First-principles data

## PdBi2MnO6 [R3], iron dopant on a manganese site (Fe_Mn), 1-in-4 replacement
MS-B86bl results
remark: not the ground state; doubtful: the moment doesn't fit the electron count, so bands are partly filled on this k-mesh
net spin moment of the cell: 13.67 μB
largest spin moment on one atom: 3.663 μB

## LiBa2PtO6 [Fm-3m]
DFT (LDA) results
density of states within about 0.4 eV of the Fermi level: 0.724 states/eV per atom

## Pt2Se3Te [P3m1], neutral Te-on-Pt antisite (site 4 of 4), 36-atom cell, from the pure elements
BEEF-vdW results
remark: doubtful: it includes the strain energy of another functional's geometry
formation energy: 1.8 eV

## UHg2 [P6/mmm]
DFT (LDA) results
density of states within about 0.2 eV of the Fermi level: 1.714 states/eV per atom
mean Fermi velocity: 1.818 10⁵ m/s
spin polarisation near the Fermi level: 59.89 %
largest spin moment on one atom: 2.447 μB

## Sn2GeS2Se4 [P3m1], neutral fluorine interstitial (F_i), 36-atom simulation cell, with respect to the elemental phases
r²SCAN+D3(BJ) results
remark: doubtful: the cells may differ in a second way, such as a distortion that only some of them made, so their differences needn't come from the stated change
formation energy: -2.4 eV

## Cu2ZnSiS3Te [Cm], (010)-oriented surface, film thickness 3.8 Å
DFT (LDA) results
remark: doubtful: it includes the strain energy of another functional's geometry
surface energy: 0.7 J/m2

## Pd7Te [Fm-3m], neutral missing palladium atom (V_Pd) (next to 12 Pd), 32-site supercell
SG4 results
density of states within about 0.4 eV of the Fermi level: 1.207 states/eV per atom

## Ag2ClBr [Fmm2]
DFT-PBEsol results
computed smallest direct gap: 1.201 eV